Calculated properties

According to PBEsol, Mg3Au2Zn2 in Cmmm has a ΘD (elastic) of 254.9 K.